Relaxed structures from a DFT study of Hf(NEtMe)4 adsorbed on bare MgO(100)

They can include metastable forms and reference structures, such as a clean host or a free molecule. Learned potentials proposed many of the starting structures, and made any amorphous part.

A slab (C12H32HfMg48N4O48), relaxed in r2SCAN+rVV10 with the first 32 atoms held:
145
Lattice="11.8655 0 0 0 11.8655 0 0 0 28" pbc="T T F"
O 1.464 1.476 5
O 4.431 1.476 5
O 7.397 1.476 5
O 10.364 1.476 5
Mg 2.948 2.96 5.04
Mg 5.915 2.96 5.04
Mg 8.881 2.96 5.04
Mg 11.847 2.96 5.04
O 1.464 4.442 5
O 4.431 4.442 5
O 7.397 4.442 5
O 10.364 4.442 5
Mg 2.948 5.926 5.04
Mg 5.915 5.926 5.04
Mg 8.881 5.926 5.04
Mg 11.847 5.926 5.04
O 1.464 7.408 5
O 4.431 7.408 5
O 7.397 7.408 5
O 10.364 7.408 5
Mg 2.948 8.892 5.04
Mg 5.915 8.892 5.04
Mg 8.881 8.892 5.04
Mg 11.847 8.892 5.04
O 1.464 10.375 5
O 4.431 10.375 5
O 7.397 10.375 5
O 10.364 10.375 5
Mg 2.948 11.859 5.04
Mg 5.915 11.859 5.04
Mg 8.881 11.859 5.04
Mg 11.847 11.859 5.04
Mg 1.475 1.465 7.091
Mg 7.394 1.48 7.106
Mg 10.374 1.467 7.127
O 0.001 2.94 7.141
O 5.912 2.963 7.115
O 8.88 2.968 7.108
Mg 1.477 4.431 7.13
Mg 4.418 4.429 7.134
Mg 7.393 4.447 7.111
Mg 10.361 4.447 7.112
O 2.949 5.926 7.114
O 5.915 5.924 7.115
O 8.881 5.926 7.117
O 11.841 5.926 7.111
Mg 1.464 7.411 7.11
Mg 4.434 7.405 7.11
Mg 7.399 7.407 7.109
Mg 10.362 7.414 7.113
O 2.944 8.889 7.113
O 5.924 8.883 7.101
O 8.882 8.89 7.113
O 11.847 8.894 7.121
Mg 4.434 10.373 7.109
Mg 7.4 10.373 7.109
Mg 10.374 10.384 7.132
O 5.916 11.864 7.109
O 8.881 11.859 7.111
O 0.001 0.012 7.161
O 2.932 0.006 7.162
Mg 4.41 1.487 7.152
O 2.924 2.939 7.157
Mg 1.458 10.391 7.155
Mg 8.866 0.002 9.177
O 4.44 1.488 9.244
O 7.397 1.483 9.227
O 10.351 1.505 9.191
Mg 5.915 2.962 9.183
Mg 8.867 2.967 9.174
Mg 11.813 2.995 9.197
O 7.398 4.445 9.235
O 1.443 4.457 9.195
O 4.446 4.457 9.237
O 10.356 4.45 9.242
Mg 2.943 5.934 9.185
Mg 5.918 5.93 9.188
Mg 8.878 5.93 9.196
Mg 11.843 5.937 9.177
O 1.464 7.405 9.238
O 4.434 7.404 9.23
O 7.4 7.409 9.234
O 10.363 7.408 9.237
Mg 2.959 8.874 9.184
Mg 5.924 8.887 9.171
Mg 8.877 8.892 9.187
Mg 11.846 8.887 9.195
O 4.474 10.338 9.164
O 7.4 10.375 9.226
O 10.339 10.359 9.232
Mg 5.93 11.859 9.174
O 1.462 10.357 9.26
Mg 3.036 11.774 9.296
Mg 2.959 3.017 9.442
Mg 11.78 11.832 9.403
O 1.466 1.441 9.674
H 10.302 1.778 11.415
H 4.083 5.327 11.383
H 9.086 11.311 11.37
H 5.416 11.413 11.415
H 0.962 4.613 11.509
H 2.377 9.683 11.474
H 4.131 9.612 11.557
H 4.798 1.189 11.688
N 3.323 11.537 11.668
N 11.648 0.238 11.767
H 0.296 3.025 11.79
N 2.435 3.083 11.794
H 10.939 10.1 11.823
Hf 1.752 1.053 11.866
C 4.67 0.143 11.972
C 3.247 10.105 11.989
C 1.137 3.694 12.076
H 0.782 10.291 12.135
C 9.153 0.154 12.201
H 8.277 0.805 12.177
C 10.435 0.983 12.152
C 11.674 10.748 12.32
C 3.677 5.186 12.386
H 4.394 3.17 12.518
H 2.754 5.762 12.487
C 3.446 3.701 12.655
H 4.936 0.027 13.029
H 10.553 1.467 13.132
H 1.003 3.884 13.149
H 4.395 5.593 13.102
H 9.095 11.41 13.105
H 11.495 10.698 13.4
C 3.164 9.765 13.474
H 3.083 8.682 13.6
H 3.162 3.585 13.711
H 2.297 10.24 13.936
N 1.641 1.046 13.962
H 3.732 1.373 13.997
H 4.055 10.093 14.012
H 11.562 0.461 14.46
C 2.901 1.181 14.676
H 11.543 2.894 14.823
C 0.566 0.918 14.93
H 3.142 0.265 15.239
H 2.898 2.009 15.399
C 0.123 2.234 15.571
H 0.876 0.223 15.73
H 0.96 2.764 16.029
H 11.243 2.054 16.35

A slab (C12H32HfMg48N4O48), relaxed in r2SCAN+rVV10 with the first 32 atoms held:
145
Lattice="11.8655 0 0 0 11.8655 0 0 0 28" pbc="T T F"
O 1.464 1.476 5
O 4.431 1.476 5
O 7.397 1.476 5
O 10.364 1.476 5
Mg 2.948 2.96 5.04
Mg 5.915 2.96 5.04
Mg 8.881 2.96 5.04
Mg 11.847 2.96 5.04
O 1.464 4.442 5
O 4.431 4.442 5
O 7.397 4.442 5
O 10.364 4.442 5
Mg 2.948 5.926 5.04
Mg 5.915 5.926 5.04
Mg 8.881 5.926 5.04
Mg 11.847 5.926 5.04
O 1.464 7.408 5
O 4.431 7.408 5
O 7.397 7.408 5
O 10.364 7.408 5
Mg 2.948 8.892 5.04
Mg 5.915 8.892 5.04
Mg 8.881 8.892 5.04
Mg 11.847 8.892 5.04
O 1.464 10.375 5
O 4.431 10.375 5
O 7.397 10.375 5
O 10.364 10.375 5
Mg 2.948 11.859 5.04
Mg 5.915 11.859 5.04
Mg 8.881 11.859 5.04
Mg 11.847 11.859 5.04
O 8.86 0.011 7.137
Mg 1.469 1.473 7.106
Mg 7.385 1.484 7.086
Mg 10.357 1.483 7.124
O 2.948 2.954 7.111
O 11.848 2.96 7.109
Mg 1.464 4.445 7.109
Mg 4.429 4.443 7.112
Mg 10.356 4.434 7.129
O 2.939 5.934 7.103
O 5.918 5.927 7.114
O 8.882 5.923 7.12
O 11.846 5.926 7.115
Mg 1.462 7.41 7.111
Mg 4.428 7.412 7.11
Mg 7.398 7.406 7.11
Mg 10.366 7.404 7.115
O 2.946 8.893 7.115
O 5.913 8.891 7.114
O 8.886 8.89 7.111
O 11.846 8.89 7.118
Mg 1.468 10.371 7.112
Mg 4.444 10.39 7.133
Mg 7.383 10.387 7.131
Mg 10.367 10.37 7.113
O 2.949 11.856 7.116
O 11.848 11.85 7.108
O 5.938 0.013 7.155
Mg 4.454 1.465 7.154
O 5.932 2.945 7.164
O 8.861 2.939 7.159
Mg 7.403 4.426 7.154
O 10.375 1.449 9.18
O 1.465 1.472 9.229
O 4.423 1.466 9.243
Mg 2.934 2.958 9.177
Mg 11.861 2.954 9.174
O 1.463 4.441 9.229
O 4.392 4.478 9.173
O 10.388 4.452 9.234
Mg 2.94 5.931 9.174
Mg 5.904 5.942 9.185
Mg 8.882 5.928 9.194
Mg 11.851 5.923 9.193
O 1.462 7.408 9.235
O 4.428 7.413 9.23
O 7.397 7.411 9.239
O 10.364 7.407 9.239
Mg 2.942 8.888 9.189
Mg 5.916 8.884 9.182
Mg 8.883 8.881 9.179
Mg 11.849 8.888 9.197
O 1.462 10.373 9.236
O 4.413 10.358 9.234
O 7.416 10.362 9.199
O 10.368 10.367 9.239
Mg 8.913 11.825 9.189
Mg 2.945 11.855 9.183
Mg 11.86 11.856 9.179
Mg 5.835 3.041 9.309
O 7.406 4.455 9.255
Mg 8.954 2.973 9.372
Mg 5.893 11.802 9.455
O 7.412 1.502 9.678
H 10.5 0.218 11.364
H 11.235 2.683 11.403
H 3.516 3.395 11.427
H 4.669 9.539 11.412
H 6.495 5.163 11.473
H 7.707 10.13 11.543
H 4.745 5.177 11.602
H 4.135 1.754 11.676
N 5.607 3.275 11.678
H 9.738 4.7 11.739
N 9.16 2.664 11.803
H 8.456 11.678 11.79
N 6.327 11.755 11.777
Hf 7.173 1.871 11.87
C 4.26 2.792 11.978
H 8.029 4.441 12.018
C 5.653 4.708 12.006
C 10.524 2.253 12.131
C 7.578 11.07 12.088
C 10.783 0.766 12.264
C 9.017 4.049 12.257
H 11.85 0.597 12.434
C 4.994 9.727 12.438
H 4.345 11.769 12.451
H 5.878 9.12 12.65
C 5.27 11.215 12.639
H 3.992 2.894 13.036
H 10.239 0.342 13.11
H 10.815 2.725 13.083
H 4.202 9.397 13.113
H 7.691 10.898 13.167
H 9.175 4.154 13.339
C 5.765 5.036 13.492
H 5.811 6.119 13.63
H 5.529 11.373 13.696
H 6.661 4.587 13.925
N 7.278 1.841 13.965
H 4.903 4.667 14.049
H 5.175 1.751 14.125
H 9.313 2.138 14.259
C 6.061 1.804 14.757
C 8.429 1.902 14.848
H 8.875 11.645 14.978
H 6.011 0.941 15.435
H 5.966 2.708 15.382
C 8.711 0.627 15.646
H 8.3 2.733 15.565
H 7.89 0.37 16.317
H 9.607 0.754 16.259

A slab (C12H32HfMg48N4O48), relaxed in r2SCAN+rVV10 with the first 32 atoms held:
145
Lattice="11.8655 0 0 0 11.8655 0 0 0 28" pbc="T T F"
O 1.464 1.476 5
O 4.431 1.476 5
O 7.397 1.476 5
O 10.364 1.476 5
Mg 2.948 2.96 5.04
Mg 5.915 2.96 5.04
Mg 8.881 2.96 5.04
Mg 11.847 2.96 5.04
O 1.464 4.442 5
O 4.431 4.442 5
O 7.397 4.442 5
O 10.364 4.442 5
Mg 2.948 5.926 5.04
Mg 5.915 5.926 5.04
Mg 8.881 5.926 5.04
Mg 11.847 5.926 5.04
O 1.464 7.408 5
O 4.431 7.408 5
O 7.397 7.408 5
O 10.364 7.408 5
Mg 2.948 8.892 5.04
Mg 5.915 8.892 5.04
Mg 8.881 8.892 5.04
Mg 11.847 8.892 5.04
O 1.464 10.375 5
O 4.431 10.375 5
O 7.397 10.375 5
O 10.364 10.375 5
Mg 2.948 11.859 5.04
Mg 5.915 11.859 5.04
Mg 8.881 11.859 5.04
Mg 11.847 11.859 5.04
Mg 1.454 1.466 7.133
Mg 4.434 1.48 7.113
Mg 7.403 1.48 7.112
Mg 10.374 1.466 7.133
O 2.955 2.96 7.11
O 5.915 2.961 7.117
O 8.878 2.96 7.112
O 11.849 2.959 7.114
Mg 1.468 4.444 7.108
Mg 4.435 4.446 7.114
Mg 7.396 4.442 7.112
Mg 10.363 4.44 7.11
O 2.953 5.93 7.116
O 5.912 5.926 7.119
O 8.872 5.918 7.103
O 11.853 5.924 7.109
Mg 1.467 7.424 7.145
Mg 4.424 7.416 7.129
Mg 7.396 7.406 7.111
Mg 10.364 7.408 7.112
O 5.914 8.888 7.111
O 8.878 8.895 7.113
Mg 1.445 10.372 7.09
Mg 4.426 10.368 7.12
Mg 7.402 10.375 7.109
O 2.928 11.838 7.141
O 5.915 11.864 7.107
O 8.881 11.859 7.119
O 2.926 8.915 7.157
O 11.861 8.908 7.16
Mg 10.381 10.384 7.158
O 0 11.842 7.16
Mg 2.981 0.023 9.202
O 1.497 1.49 9.208
O 4.442 1.482 9.235
O 7.395 1.477 9.234
O 10.342 1.505 9.226
Mg 2.954 2.971 9.18
Mg 5.919 2.962 9.196
Mg 8.88 2.963 9.187
Mg 11.855 2.972 9.183
O 1.471 4.444 9.228
O 4.433 4.444 9.238
O 7.397 4.442 9.235
O 10.364 4.442 9.226
Mg 2.949 5.923 9.185
Mg 5.917 5.926 9.199
Mg 8.878 5.917 9.172
Mg 11.847 5.913 9.179
O 1.482 7.402 9.236
O 4.443 7.407 9.249
O 7.395 7.407 9.234
O 10.335 7.369 9.169
Mg 5.92 8.893 9.184
Mg 8.865 8.883 9.181
O 4.442 10.382 9.18
O 7.391 10.375 9.235
Mg 5.928 11.862 9.17
Mg 8.876 11.862 9.193
Mg 11.774 8.816 9.314
Mg 2.987 8.888 9.326
O 10.342 10.378 9.259
Mg 11.815 0.063 9.429
O 1.441 10.356 9.664
H 4.567 11.183 11.306
H 11.277 2.753 11.376
H 9.655 9.434 11.438
H 11.53 6.472 11.463
H 9.655 7.664 11.523
H 2.97 0.001 11.625
H 1.746 1.52 11.587
N 0.149 0.189 11.708
H 3.481 7.032 11.715
H 1.252 7.17 11.734
N 11.552 8.555 11.694
H 10.019 0.896 11.877
C 10.111 8.574 11.933
Hf 1.076 10.119 11.916
H 5.05 8.934 12.008
N 3.141 9.781 11.997
C 3.702 11.119 11.975
C 0.212 7.232 12.054
C 0.874 1.362 12.223
C 0.072 2.666 12.244
H 10.211 11.045 12.162
C 10.686 0.147 12.325
H 0.743 3.527 12.26
C 4.116 8.891 12.6
C 3.675 7.448 12.708
H 9.845 8.623 12.995
H 4.014 11.47 12.971
H 11.283 2.735 13.114
H 1.233 1.165 13.249
H 4.465 6.85 13.167
H 2.779 7.351 13.32
H 10.718 0.324 13.407
C 0.091 6.837 13.523
H 4.394 9.26 13.602
H 0.529 5.847 13.673
H 10.916 6.788 13.847
N 0.994 10.176 14.016
H 10.761 9.956 14.106
H 0.616 7.552 14.157
H 2.968 10.752 14.368
C 11.621 10.057 14.765
C 2.079 10.481 14.935
H 2.737 8.453 15.338
H 11.607 9.184 15.434
H 11.444 10.943 15.398
H 1.817 11.37 15.537
C 2.455 9.35 15.893
H 3.304 9.647 16.513
H 1.635 9.089 16.564

A slab (C12H32HfMg48N4O48), relaxed in r2SCAN+rVV10 with the first 32 atoms held:
145
Lattice="11.8655 0 0 0 11.8655 0 0 0 28" pbc="T T F"
O 1.464 1.476 5
O 4.431 1.476 5
O 7.397 1.476 5
O 10.364 1.476 5
Mg 2.948 2.96 5.04
Mg 5.915 2.96 5.04
Mg 8.881 2.96 5.04
Mg 11.847 2.96 5.04
O 1.464 4.442 5
O 4.431 4.442 5
O 7.397 4.442 5
O 10.364 4.442 5
Mg 2.948 5.926 5.04
Mg 5.915 5.926 5.04
Mg 8.881 5.926 5.04
Mg 11.847 5.926 5.04
O 1.464 7.408 5
O 4.431 7.408 5
O 7.397 7.408 5
O 10.364 7.408 5
Mg 2.948 8.892 5.04
Mg 5.915 8.892 5.04
Mg 8.881 8.892 5.04
Mg 11.847 8.892 5.04
O 1.464 10.375 5
O 4.431 10.375 5
O 7.397 10.375 5
O 10.364 10.375 5
Mg 2.948 11.859 5.04
Mg 5.915 11.859 5.04
Mg 8.881 11.859 5.04
Mg 11.847 11.859 5.04
Mg 1.454 1.466 7.084
Mg 4.42 1.465 7.127
Mg 7.4 1.478 7.11
O 2.928 2.94 7.136
O 5.915 2.965 7.111
O 8.883 2.96 7.12
Mg 1.457 4.435 7.127
Mg 4.436 4.446 7.113
Mg 7.402 4.444 7.115
Mg 10.374 4.433 7.131
O 2.956 5.927 7.11
O 5.915 5.926 7.118
O 8.88 5.925 7.115
O 11.847 5.927 7.111
Mg 1.468 7.412 7.108
Mg 4.435 7.413 7.114
Mg 7.396 7.407 7.112
Mg 10.361 7.407 7.11
O 2.951 8.895 7.117
O 5.913 8.891 7.116
O 8.872 8.883 7.103
O 11.851 8.891 7.111
Mg 4.419 10.387 7.132
Mg 7.395 10.371 7.11
Mg 10.361 10.372 7.111
O 5.915 11.857 7.111
O 8.878 11.861 7.113
O 2.925 0.015 7.156
O 11.861 0.008 7.163
Mg 10.38 1.482 7.154
O 0.003 2.939 7.159
Mg 1.472 10.395 7.152
O 4.437 1.496 9.186
O 7.393 1.475 9.237
O 10.35 1.479 9.25
Mg 2.982 2.992 9.191
Mg 5.923 2.96 9.183
Mg 8.879 2.961 9.192
O 4.44 4.448 9.24
O 7.399 4.442 9.239
O 1.493 4.455 9.189
O 10.356 4.467 9.229
Mg 2.95 5.938 9.182
Mg 5.919 5.928 9.198
Mg 8.883 5.928 9.192
Mg 11.851 5.937 9.178
O 1.468 7.409 9.232
O 4.432 7.409 9.238
O 7.397 7.407 9.236
O 10.364 7.406 9.23
Mg 2.953 8.89 9.185
Mg 5.916 8.892 9.194
Mg 8.874 8.882 9.174
Mg 11.845 8.876 9.18
O 10.325 10.333 9.171
O 1.473 10.366 9.243
O 4.451 10.367 9.237
O 7.393 10.373 9.232
Mg 8.862 11.848 9.183
Mg 5.92 11.858 9.176
Mg 11.758 11.773 9.304
Mg 11.835 3.026 9.391
Mg 2.998 11.842 9.415
O 1.449 1.484 9.68
H 2.784 4.317 11.435
H 0.436 5.244 11.449
H 9.661 0.601 11.472
H 4.946 1.213 11.51
H 11.312 9.441 11.472
H 1.118 9.995 11.637
H 9.603 10.721 11.633
H 10.14 3.978 11.688
N 11.527 11.528 11.658
N 3.065 0.305 11.809
H 10.186 2.23 11.798
H 3.641 2.32 11.79
N 0.222 3.161 11.774
Hf 1.097 1.187 11.866
H 2.963 10.062 11.917
H 4.587 10.718 11.949
C 0.102 10.169 11.979
C 10.103 11.624 12.014
C 4.044 1.352 12.126
C 10.671 3.136 12.156
C 0.744 4.467 12.171
C 3.56 10.89 12.303
C 2.244 4.537 12.36
H 2.539 5.543 12.67
H 0.039 9.938 13.049
H 2.574 3.838 13.133
H 0.271 4.774 13.116
H 10.517 3.204 13.241
H 3.569 10.808 13.397
C 9.807 11.771 13.502
C 4.462 1.483 13.587
H 5.105 2.359 13.704
H 8.729 11.847 13.661
H 5.034 0.615 13.917
H 10.285 0.798 13.908
N 1.065 1.353 13.953
H 1.51 11.156 13.966
H 10.166 10.911 14.068
H 3.595 1.599 14.235
H 0.355 3.264 14.325
C 1.338 0.115 14.661
C 0.657 2.383 14.887
H 2.229 0.164 15.305
H 0.489 11.693 15.302
H 11.629 2.044 15.444
H 2.59 3.233 15.427
C 1.707 2.815 15.913
H 2.029 1.989 16.548
H 1.288 3.584 16.566

The free adsorbate (C12H32HfN4), relaxed in r2SCAN+rVV10:
49
C12H32HfN4
Hf 0.095 0.147 -0.16
C -1.691 -3.521 0.121
C -0.276 -2.97 -0.044
N -0.203 -1.749 -0.829
C -0.424 -1.966 -2.248
H -2.327 -2.784 0.616
H -2.144 -3.772 -0.839
H -1.683 -4.429 0.729
H 0.364 -3.743 -0.501
H 0.138 -2.766 0.947
H -0.347 -1.021 -2.794
H 0.322 -2.655 -2.671
H -1.417 -2.38 -2.468
C 0.901 -0.988 3.794
C 0.742 0.241 2.901
N -0.249 0.091 1.849
C -1.609 0.03 2.349
H 1.183 -1.858 3.198
H -0.022 -1.223 4.324
H 1.677 -0.818 4.543
H 0.489 1.11 3.532
H 1.708 0.463 2.436
H -1.805 -0.873 2.942
H -2.322 0.026 1.518
H -1.85 0.9 2.979
C 3.085 -0.91 -1.798
C 3.21 0.433 -1.105
N 1.974 0.849 -0.484
C 2.079 2.167 0.119
H 2.34 -0.866 -2.595
H 2.774 -1.686 -1.095
H 4.038 -1.204 -2.24
H 4.012 0.387 -0.349
H 3.533 1.193 -1.836
H 1.133 2.454 0.605
H 2.307 2.947 -0.622
H 2.856 2.205 0.897
C -1.678 3.788 -0.946
C -1.038 2.631 -1.711
N -1.273 1.324 -1.125
C -2.646 0.877 -1.26
H -1.437 4.744 -1.417
H -1.315 3.809 0.084
H -2.765 3.697 -0.918
H 0.043 2.798 -1.768
H -1.405 2.642 -2.751
H -2.981 0.931 -2.307
H -3.357 1.46 -0.658
H -2.738 -0.168 -0.947
